Calculated properties

| crystal | symmetry | system | theory | result |
|---|---|---|---|---|
| Ba2PaOsO8 | P-1 | - | r2SCAN meta-GGA | hole effective mass along c 0.82 m_0; m_h* normal to the ac plane 37 m_0; m* of holes at 15° from the a-axis 43 m_0 |
| AuCl2 | P-1 | - | r2SCAN+rVV10 shifted to the HSE06 gap | refractive index extrapolated to infinite wavelength 2.63; optical dielectric constant 6.93; 589 nm refractive index 2.56; static electronic birefringence 1.089; double refraction for 589 nm light 1.361; lowest photon energy with direct absorption coefficient α_dir ≥ 1 μm⁻¹ 1.81 eV |
| KOsP | P4/nmm | - | r2SCAN+rVV10 | electronic DOS at the Fermi energy 0.40 per eV per atom |
| SrAg3Zn | P63/mmc | - | r2SCAN meta-GGA | reflectance at a wavelength of 450 nm 67 %; reflectance at a wavelength of 550 nm 73 %; reflectance at a wavelength of 633 nm 77 %; reflectance at a wavelength of 650 nm 77 % |
| Y6SnP2Se3 | C2/m | - | r2SCAN meta-GGA | elastic constant C44 74.4 GPa; elastic constant C55 42.9 GPa; elastic constant C66 39.2 GPa; elastic constant C15 17.2 GPa; elastic constant C25 -7.9 GPa; elastic constant C35 -5.9 GPa |
| RbThS2F | P21/m | - | r2SCAN+rVV10 | splitting of the top two valence bands 0.04 eV |
| Y3Mg2Pt3In | Amm2 | - | r2SCAN meta-GGA | shortest Mg–Pt bond length 2.69 angstrom; shortest Pt–In bond length 2.79 angstrom; shortest Y–Pt bond length 2.98 angstrom |
| SrRhPdSn2 | P4/nmm | tin-119 Mössbauer spectra | r2SCAN meta-GGA | ⟨δ⟩ relative to CaSnO3 or SnO2 1.80 mm/s |
| Ti2NbZn | P4/mmm | - | r2SCAN meta-GGA | reflectance at a wavelength of 450 nm 57 %; reflectance at a wavelength of 550 nm 56 %; reflectance at a wavelength of 633 nm 53 %; reflectance at a wavelength of 650 nm 52 % |
| YMg30CoO32 | P4/mmm | - | r2SCAN+U | E_hull 50 meV atom⁻¹; density ρ 3.78 g/cm3 |
| CrFeIr2 | P4/mmm | - | r2SCAN meta-GGA | resistivity–mean free path product along the worst axis 14.4 ×10⁻¹⁶ Ω m² |
| C10H22Br2N2 | C2/c | - | r2SCAN+rVV10 shifted to the HSE06 gap | lowest photon energy with direct absorption coefficient α_dir ≥ 1 μm⁻¹ 6.32 eV; calculated absorption onset relative to the band gap 0.10 eV; lowest photon energy with direct absorption coefficient α_dir ≥ 10 μm⁻¹ 6.65 eV; 589 nm absorption coefficient due to k-conserving transitions 0.00 per μm; η_max of an ideal 0.5 μm thick solar cell (direct transitions only) 0.0 % |
| double perovskite La2MgPtO6 | - | - | r2SCAN shifted to the HSE06 gap | refractive index extrapolated to infinite wavelength 2.17; optical dielectric constant 4.72; 589 nm refractive index 2.23; static electronic birefringence 0.023; double refraction for 589 nm light 0.025; reciprocal dispersive power 30 |
| MgCd7Te8 | F-43m | - | HSE06 hybrid DFT | calculated E_gap 1.8 eV |
| UMn2 | Fd-3m | - | r2SCAN meta-GGA | magnetic polarization J 0.69 T; degree of spin polarisation at the Fermi energy -56 % |
| Rb2RhF5 | P4/mmm | - | r2SCAN meta-GGA | avg. Bader vol. (Rb) 25.4 Å3; avg. Bader vol. (Rh) 11.5 Å3; avg. Bader vol. (F) 15.2 Å3 |